Calculated properties

We ran r²SCAN on an extra Sn atom in amorphous SiOCN with 11% H (charge 0, mean over cells) (remark: not checked against measurements; the glass is a bond-switching model; a lower path may be missing) and found that its barrier to diffuse 10 Å from its lowest-energy site is 2.88 eV. When an Y atom inserted into amorphous La2O3 (charge +3, mean over cells) is calculated with r2SCAN+rVV10 on r2SCAN geometries (remark: not checked against measurements; a learned potential made the glass; a saddle is unconfirmed; the glass settles at the lowest site, which raises the barrier; a lower path may be missing), the barrier to diffuse 10 Å from its lowest-energy site is 5.66 eV. When an Ni atom inserted into amorphous HfAl2O5 (charge +2, mean over cells) is calculated with PBEsol on r2SCAN geometries (remark: not checked against measurements; a learned potential made the glass; a lower path may be missing), the barrier to diffuse 10 Å from its lowest-energy site is 2.02 eV. When an Al atom inserted into amorphous La2O3 (charge +3, mean over cells) is calculated with r2SCAN+rVV10 on r2SCAN geometries (remark: not checked against measurements; a learned potential made the glass; may be too low, as a lower state was found; the glass settles at the lowest site, which raises the barrier; a lower path may be missing; a saddle is unconfirmed), the barrier to diffuse 10 Å from its lowest-energy site is 4.48 eV. When an extra Y atom in organosilicate glass (SiCOH) with one methyl group to each Si (charge +1, mean over cells) is calculated with r2SCAN+rVV10 on r2SCAN geometries (remark: not checked against measurements; the glass is a bond-switching model; a saddle is unconfirmed; a lower path may be missing), the barrier to diffuse 10 Å from its lowest-energy site is 4.51 eV. When an Mo atom inserted into amorphous Al2SiO5 (charge +2, mean over cells) is calculated with r²SCAN (remark: not checked against measurements; a learned potential made the glass; a lower path may be missing), the barrier to diffuse 10 Å from its lowest-energy site is 2.63 eV. When an extra Ag atom in amorphous SiO2 with one OH group to six Si (charge +1, mean over cells) is calculated with PBEsol on r2SCAN geometries (remark: not checked against measurements; the glass is a bond-switching model), the barrier to diffuse 10 Å from its lowest-energy site is 0.57 eV. We ran DD-PBE0 on r2SCAN geometries on an Mo atom inserted into amorphous MgAl2O4 (charge +3, mean over cells) (remark: not checked against measurements; a learned potential made the glass) and found that its barrier to diffuse 10 Å from its lowest-energy site is 3.22 eV. When an Rh atom inserted into amorphous SnO2 (charge +3, mean over cells) is calculated with r²SCAN (remark: not checked against measurements; a learned potential made the glass; charge or spin leaves the guest in some cells), the barrier to diffuse 10 Å from its lowest-energy site is 4.23 eV. We ran DD-PBE0 on r2SCAN geometries on a single Ir impurity in porous organosilicate glass (SiCOH) with methyl groups numbering two-thirds of the Si atoms (charge +1, mean over cells) (remark: not checked against measurements; the glass is a bond-switching model; a lower path may be missing; a saddle is unconfirmed) and found that its barrier to diffuse 10 Å from its lowest-energy site is 3.82 eV. We ran DD-PBE0 on r2SCAN geometries on an interstitial Mg impurity in hydrogenated silicon carbonitride dielectric (amorphous SiCN:H, [H] = 21 at.%) (charge 0, mean over cells) (remark: not checked against measurements; the glass is a bond-switching model; the guest binds to a flaw of the glass in some cells; a lower path may be missing; the glass settles at the lowest site, which raises the barrier) and found that its barrier to diffuse 10 Å from its lowest-energy site is 2.70 eV. We ran HSE06 on r2SCAN geometries on a single Ti impurity in porous organosilicate glass (SiCOH) with methyl groups numbering two-thirds of the Si atoms (charge +1, mean over cells) (remark: not checked against measurements; the glass is a bond-switching model; a lower path may be missing; an electronic state is unsure) and found that its barrier to diffuse 10 Å from its lowest-energy site is 1.82 eV.